Computed values

* gas-phase dissociation GaMe2Et⁺ → GaMeEt⁺ + CH3: ωB97M-V//ωB97X-D3(BJ) (remark: not checked against measurements) dissociation energy (T = 0 K) 0.94 eV
* breaking of the silicon-silicon bond in Si(SiH₃)(OH)₂-SiH₃ (a molecular model of silicon) by the H₂F₃⁻ ion in water, plus 3 explicit H2O, etchant conc. 1 M, proceeding associatively on a path other than the lowest found: ωB97M-V/SMD//B3LYP-D4 (remark: this method missed its lab check) activation free energy at 25 °C (largest rise from the reactants or any earlier minimum) 59.0 kJ mol⁻¹
* wurtzite-type Al₀.₆₇Sc₀.₃₃N(0001) capacitor with Ta-terminated TaN(111) electrodes at zero bias, t = 8 cation layers, cation-ordered alloy (minority species in zigzag chains), TaN (B1) strained to lattice-match the film, abrupt monodomain model, P directed away from this interface: r2SCAN+rVV10 (remark: not checked against measurements; the electrode is strained by up to 5.4%) number of contacts per unit area between film N and electrode Ta atoms 10.9 per nm², minimum distance between N in the film and Ta in the electrode 2.03 Å, ⟨d⟩ of N(film)–Ta(electrode) contacts 2.09 Å, number of contacts per unit area between film Al and electrode Ta atoms 21.7 per nm², minimum distance between Al in the film and Ta in the electrode 3.04 Å, ⟨d⟩ of Al(film)–Ta(electrode) contacts 3.18 Å
* amorphous In-Ga-Zn oxide (In:Ga:Zn = 2:1:1), In atom (bonded to 5 O at 2.05 to 2.29 Å), defect-free, quenched sample 6: r2SCAN meta-GGA (remark: such values missed their lab check, which had only other elements; a learned potential made the glass; the sign means little, as η is near 1) quadrupole coupling constant C_Q of ¹¹⁵In 229 MHz, EFG asymmetry parameter η 0.91
* Mo(cyclo[CCHCHCHCH])Cp adsorbed on Mo(111): rev-vdW-DF2 net charge of the adsorbed species by Bader analysis -1.25 e, work function change upon adsorption at one adsorbate per 1.55 nm² -0.32 eV, highest unscaled harmonic adsorbate frequency ω_max 3110 cm⁻¹
* Si(110) with a single hydrogen atom chemisorbed on each first-layer silicon atom, etch step (*Si)SiF3 + H2O(g) → *SiH + SiF3(OH)(g) (H2O breaking the last Si-Si back bond; once the site has reacted with 2 HF), supercell cross-section 1.25 nm²: HSE06-D3(BJ)//r2SCAN+rVV10 (remark: its k-points omit Γ, so the gap may be too wide; may include the relief of strain in an etched pit) calculated Eg (thin slab with surface states, after the step, any gaseous product desorbed) 2.55 eV, vacuum-referenced energy of the slab's highest occupied state after reaction and desorption of any volatile product -5.59 eV, vacuum-aligned lowest unoccupied level of the product slab, free of gaseous products -3.03 eV
* gas-phase reaction SiF2(OH)2 → SiF2(OH) + OH: ωB97M-V//PBE0-D3(BJ) (remark: not checked against measurements) reaction enthalpy for bond cleavage at 298 K 579.8 kJ mol⁻¹, Gibbs energy change on reaction at 298 K and 1 bar 532 kJ mol⁻¹, Gibbs energy change on reaction at 500 K and 1 bar 499 kJ mol⁻¹, Gibbs energy change on reaction at 700 K and 1 bar 467 kJ mol⁻¹
* gaseous CoFCl2, name: dichlorofluorocobalt: r2SCAN-D4//ωB97X-D3(BJ) (remark: not checked against measurements; not a one-electron transition, so may not be a spectrum's first strong band) vertical photodetachment energy of the anion 4.02 eV
* ZrCp(NMe2)3 adsorbed on bare C54-TiSi2(001), non-dissociative adsorption, θ = 0.64 nm⁻²: r2SCAN+rVV10 in VASP (remark: not checked against measurements; the thin slab distorts; the surface is metastable, as it has a lower form; at best metastable, as a reacted form is lower in r2SCAN+rVV10) adsorption energy (negative if bound) -2.54 eV
* amorphous InGaZnO4 of low density (4.75 g/cm³), Ga atom (bonded to 4 O; 2.59 Å from the defect) at interstitial H (charge -1; as a hydroxyl; nearest metals Ga at 2.6 Å, In at 2.9 Å, In at 3.0 Å, Ga at 3.8 Å and Zn at 3.8 Å): LAK on r2SCAN geometries (remark: such values missed their lab check; a learned potential made the glass; metals trap two of the electrons, and in HSE06 such forms are almost never as stable as charge +1) ⁷¹Ga quadrupole coupling constant (C_Q) 6.9 MHz
* gaseous ScCl2(OiPr)⁺, doublet, cation of: dichloro(isopropoxo)scandium: ωB97X-D3(BJ) Sc(center)–Cl(ligand) distance 2.221 Å, R_Sc–O 2.035 Å, θ(Cl–Sc–Cl) 120 degrees, narrowest Cl–Sc–O angle 104 degrees, maximum Cl-Sc-O angle 109 degrees
* clean tungsten (110) surface, reaction ZrCp(NMe2)3 → Zr(C5H5)(NMe2)2* + NMe2* (ZrCp(NMe2)3 = (cyclopentadienyl)tris(dimethylamido)zirconium), simulation cell cross-section 1.13 nm²: rev-vdW-DF2//r2SCAN+rVV10 (remark: r2SCAN+rVV10 missed its lab check on barriers; crowded by its periodic images; the adsorbed molecule has a nearly broken bond) barrier height measured from the adsorbed state 0.99 eV
* monoclinic HfO₂, interstitial Fe atom (Feᵢ), charge +1, spin 3/2, about Ci symmetry, nucleus: Hf with 7 O at 2.08 to 2.26 Å and 1 Fe at 2.48 Å, 2.48 Å from the atom with the most spin, mean of 2 alike: PBEsol on HSE06 geometries spin density integrated over the atom's Voronoi cell -0.041 electrons
* CdRuY₄ (space group #216), r2SCAN lattice parameters and atomic positions: DFT (PBEsol) ρ₀λ product (constant mean free path approximation) 61.9 ×10⁻¹⁶ Ω m²
* gas-phase dissociative electron attachment e⁻ + SnMe(SiH3) → Sn(SiH3) + CH3⁻: r2SCAN-D4//ωB97X-D3(BJ) (remark: not checked against measurements) thermodynamic threshold (T = 0 K) 2.20 eV
* unsupported 8-cation-layer (011) slab cleaved from ferroelectric o-Hf₀.₅Zr₀.₅O₂ (Pca21), polar axis c, Hf and Zr in alternate planes, with 1 × (O²⁻ added on the positive face and O²⁻ taken off on the negative face) per 37 Å² cell: r2SCAN+rVV10 (remark: not checked against measurements; it may have no barrier to the lower form; only metastable) mean cation Bader charge QB in cation layer 1 from the positively polarised surface 2.57 e, mean cation Bader charge QB in cation layer 2 from the positively polarised surface 2.63 e, mean cation Bader charge QB in cation layer 3 from the positively polarised surface 2.67 e, mean cation Bader charge QB in cation layer 4 from the positively polarised surface 2.67 e, mean cation Bader charge QB in cation layer 5 from the positively polarised surface 2.67 e, mean cation Bader charge QB in cation layer 6 from the positively polarised surface 2.65 e
* non-crystalline Si₃N₄ with 4.3 surface NH₂ and 4.3 surface NH per square nanometer, tetrakis(tert-butoxo)hafnium adsorbed on a full inhibitor layer of acetic acid (bound by AcOH + NH2* → C2H3O2* + NH3; 4.3 per nm²), less one molecule per cell,, simulation cell cross-section 1.16 nm²: transition-state theory on HSE06-D3(BJ)//r2SCAN+rVV10 (remark: not checked against measurements; crowded by its periodic images; one patch of a glass that a learned potential made; the slab has a lower form; with estimated vibrations) log10 k_des (k_des in s⁻¹) for desorption of the intact molecule at 150 °C 10.8
* theta-phase CuAl₂, (112)[1-10] symmetric tilt GB, P on Al site, substituted for the most compressed Al atom, one solute atom per 0.83 nm² of grain boundary: r2SCAN meta-GGA (remark: not checked against measurements) segregation energy E_seg (zero: solute substituting in bulk CuAl₂, negative: bound) 0.51 eV
* P21/c monoclinic phase of Hf₀.₅Zr₀.₅O₂ with Zn dopants at 6.25% of cation sites and charge-neutralizing O vacancies at 3.12% of sites, no applied stress, one SQS realization with cell contents Hf₁₅Zr₁₅Zn₂O₆₂: r2SCAN+rVV10 average dynamical charge of Zn, Born (transverse) 2.42 e, average dynamical charge of Hf, Born (transverse) 5.13 e, average dynamical charge of Zr, Born (transverse) 5.19 e, average dynamical charge of O, Born (transverse) -2.57 e
* reaction AlH(Me-amd)* → Al(Me-amd)* + H* on Al/Co-terminated CoAl(110), Me-amd: N,N'-dimethylacetamidinate: r2SCAN+rVV10//rev-vdW-DF2 (remark: the same calculation in rev-vdW-DF2 missed its lab check; the slab's lower magnetic state isn't used) activation energy from the adsorbed reactant 0.07 eV
* alpha-quartz O₂Si (space group #154), O-H pair (Oᵢ–Hᵢ), net spin moment: 0 μB for charge +1, 1 μB for charge 0, metastable defect configuration for charge 0: HISS (remark: this method missed its lab check) trap level Et − Ev (+/0) 2.90 eV, trap depth Ec − Et (+/0) 6.07 eV
* sinoite (N₂OSi₂), interstitial Co atom (Coᵢ): DD-RSH-CAM (remark: a lower state may be missing; this method missed its lab check on levels) ZPL (e⁻ capture at q = +2) 4.30 eV, relaxation energy E_rel (electron capture, initial charge +2) 0.86 eV, mean phonon energy ħω for electron capture at q = +2 85 meV, lower-bound estimate of the Huang–Rhys parameter S for electron trapping in charge state +2 10.1, classical electron capture barrier for charge state +2 3.46 eV, luminescence band maximum for radiative capture of an electron by the defect with charge +2 3.44 eV
* reaction Al(CH3CH(CH2)CH3)2(CH2CHCH2)* → Al(CH3CH(CH2)CH3)2* + CH2CHCH2* on Al/Ni-terminated NiAl(110): RPBE//rev-vdW-DF2 (remark: the reactant is unbound in this method, so this means little) activation energy from the adsorbed reactant 0.14 eV
* AsGa (space group #216), interstitial lithium at a (110) antiphase domain boundary, laterally displaced from the ideal structure, net charge +1 e (e > 0): PBEsol on rescaled r2SCAN geometries (VASP) (remark: not checked against measurements) E_seg at the most favorable fault site, negative for attraction to the fault 0.038 eV, ΔE_seg (most favorable site near the fault, negative = segregation favored) -0.014 eV
* gaseous Ru(CO)3(CNMe), name: tricarbonyl(methyl isocyanide)ruthenium: ωB97M-V without VV10//ωB97X-D3(BJ) (remark: not checked against measurements) mean static electronic polarisability 18.8 Å³
* the gas-phase reaction Mo(NtBu)2Cl2 → Mo(NtBu)2Cl + Cl: a collision-limit estimate on r2SCAN-D4//PBE0-D3(BJ) (remark: not checked against measurements) upper-limit estimate of log10(k∞ / s⁻¹) at T = 200 °C -28.7, upper-limit estimate of log10(k∞ / s⁻¹) at T = 300 °C -20.6, upper-limit estimate of log10(k∞ / s⁻¹) at T = 400 °C -14.9
* gas-phase dissociative electron attachment e⁻ + Ru(dmae)2 → Ru(dmae)⁻ + dmae, dmae: 2-dimethylaminoethoxo: B2GP-PLYP-D3(BJ)//ωB97X-D3(BJ) (remark: not checked against measurements; a ground state's spin is unsure) thermodynamic threshold (T = 0 K) 4.88 eV
* gas-phase dissociative electron attachment e⁻ + nOctSH → CH3CH2CH2CH2CH2CH2CH2⁻ + CH2SH, parent molecule: 1-octanethiol: ωB97M-V//ωB97X-D3(BJ) (remark: not checked against measurements) thermodynamic threshold (T = 0 K) 3.48 eV
* gaseous RuClBr⁻, anion of: bromochlororuthenium: ωB97M-V//ωB97X-D3(BJ) multiplicity of the electronic ground state 4
* gaseous Mo(CO)4(PMe3), name: tetracarbonyl(trimethylphosphine)molybdenum: ωB97X-D3(BJ) maximum C-Mo-P angle 178 degrees
* Si substituting for Ni at the coincidence interface of Si-terminated NiSi2(111) with Si-terminated 3C-SiC(111), 9:13 surface-cell coincidence at 13.9° rotation, SiC strained by 2.9% and 2.9%, one antisite atom per 1.13 nm²: r2SCAN meta-GGA (remark: this method missed its lab check; an idealized interface, with no sites tried inside the SiC; the conductor would break within itself first; includes a transfer of charge that parted faces wouldn't have) negative of the Rice–Wang embrittling potency for an antisite atom on the SiC fracture surface -1.17 eV, ΔW_sep/A, antisite atom on the SiC fracture surface -0.17 J/m²
* clean ruthenium (0001) surface, reaction SiMe2(NMe2)2 → SiMe2(NMe2)* + NMe2* (SiMe2(NMe2)2 = bis(dimethylamino)dimethylsilane), simulation cell cross-section 1.01 nm²: r2SCAN+rVV10 (remark: this method missed its lab check on barriers) barrier height measured from the adsorbed state 0.61 eV, ΔETS (vs. separated reactants) -1.46 eV